First-principles data

crystal & case & theory & remark & result \\
\hline
reaction Ru(chd)* → Ru* + chd* on Ru(0001) precovered with 1.9 C6H6 per nm² & 1.59 nm² cell, chd: 1,3-cyclohexadiene & harmonic transition-state theory on optB88-vdW//rev-vdW-DF2 & the same calculation in rev-vdW-DF2 missed its lab check on clean surfaces' barriers; the saddle is mainly another motion than the bond's breaking & log10 of the forward rate constant in s⁻¹ (200 °C) -13.1; log10 of the forward rate constant in s⁻¹ (300 °C) -8.8; log10 of the forward rate constant in s⁻¹ (400 °C) -5.7; log10 of the backward rate constant in s⁻¹ (300 °C, per site at unit coverages) -3.1 \\
reaction Mo(PhEt)2* → Mo(cyclo[C(CHCH3)CHCHCHCHCH])(PhEt)* + H* on Mo(110) precovered with 9.1 O per nm² & 1.75 nm² cell, PhEt: ethylbenzene & harmonic transition-state theory on r2SCAN+rVV10//rev-vdW-DF2 & the same calculation in rev-vdW-DF2 missed its lab check on clean surfaces' barriers; includes a transfer of charge that depends on the cell, and is probably overstated & log10 of the forward rate constant in s⁻¹ (200 °C) 7.0; log10 of the forward rate constant in s⁻¹ (300 °C) 8.0; log10 of the forward rate constant in s⁻¹ (400 °C) 8.7 \\